Computed values

According to r²SCAN, orthorhombic dimolybdenum carbide (calculated at 300 K) has a phonon frequency below which 50% of the heat is carried of 104 1/cm and a phonon frequency below which 90% of the heat is carried of 205 1/cm. According to HSE06+SOC, holes in Cd2 Mg1 O4 Zn1 (Imma, #74) has a S at carrier concentration 1e+18 cm⁻³ and T = 600 K of 785 uV/K, a S at carrier concentration 1e+19 cm⁻³ and T = 600 K of 586 uV/K, a S at carrier concentration 1e+20 cm⁻³ and T = 600 K of 389 uV/K and a S at carrier concentration 1e+21 cm⁻³ and T = 600 K of 198 uV/K. At the HSE06+SOC level, holes in Hf1 In2 S3 (P21/m, #11) shows a S at carrier concentration 1e+18 cm⁻³ and T = 600 K of -14 uV/K, a S at carrier concentration 1e+19 cm⁻³ and T = 600 K of 52 uV/K and a S at carrier concentration 1e+20 cm⁻³ and T = 600 K of 126 uV/K. At the r²SCAN+rVV10 level, ordered FeSe0.5S0.5 (P4mm, #99) (calculated at 600 K) shows a median phonon group velocity (heat-carrying modes, minimum-κ direction) of 1.2 km s⁻¹ and a median lifetime of heat-carrying phonons along the direction of lowest thermal conductivity of 19 ps. At the r²SCAN+U and HSE06 level, Ca3 Mo2 O7 (Cc, #9) (remark: signs depend on the cell's orientation) shows a piezoelectric stress coefficient e11 of -0.01 C/m2, a piezoelectric stress coefficient e12 of -0.01 C/m2, a piezoelectric stress coefficient e13 of 0.04 C/m2, a piezoelectric stress coefficient e15 of 0.08 C/m2, a piezoelectric stress coefficient e24 of -0.12 C/m2 and a piezoelectric stress coefficient e26 of -0.04 C/m2. According to r²SCAN, O7 P1 V1 Zn2 (Cm, #8) has an elastic tensor component C46 of -17.4 GPa. According to HSE06+SOC, holes in As3 Ca2 Zn2 (C2/m, #12) has a S at carrier concentration 1e+18 cm⁻³ and T = 900 K of 348 uV/K, a S at carrier concentration 1e+19 cm⁻³ and T = 900 K of 391 uV/K, a S at carrier concentration 1e+20 cm⁻³ and T = 900 K of 200 uV/K and a S at carrier concentration 1e+21 cm⁻³ and T = 900 K of 47 uV/K. At the r²SCAN+rVV10 level, Cd1 Se1 Te1 Zn1 (Cc, #9) shows a hull distance of 35 meV atom⁻¹, a cohesion energy of 2.69 eV atom⁻¹, a theoretical density of 5.69 g cm⁻³ and a formation enthalpy with spin-orbit coupling of -0.632 eV atom⁻¹. According to HSE06+SOC, electrons in As3 Cs1 O8 (C2/c, #15) has a S at carrier concentration 1e+18 cm⁻³ and T = 300 K of -401 uV/K, a S at carrier concentration 1e+19 cm⁻³ and T = 300 K of -211 uV/K and a S at carrier concentration 1e+20 cm⁻³ and T = 300 K of -67 uV/K. At the r²SCAN level, Mg1 O8 S2 Sr1 (R-3, #148) shows a phonon cutoff frequency of 1225 1/cm, a highest LO phonon frequency at Γ of 1224 1/cm, a mean vibrational frequency of 497 1/cm, a TD derived from the average phonon frequency of 953 K, a maximum phonon gap width Δω_max of 341 1/cm and a zero-point energy (ZPE) of 92.4 meV atom⁻¹. At the r²SCAN level, Nb2 Rh1 Zr2 (I4/mmm, #139) shows an a-axis resistivity at 300 K of 28 μΩ cm and a ρc(300 K) of 82 μΩ cm. At the HSE06+SOC level, holes in Co2 In1 Nb2 Sb1 (I-42d, #122) shows a S at carrier concentration 1e+18 cm⁻³ and T = 600 K of 550 uV/K, a S at carrier concentration 1e+19 cm⁻³ and T = 600 K of 356 uV/K, a S at carrier concentration 1e+20 cm⁻³ and T = 600 K of 191 uV/K and a S at carrier concentration 1e+21 cm⁻³ and T = 600 K of 76 uV/K.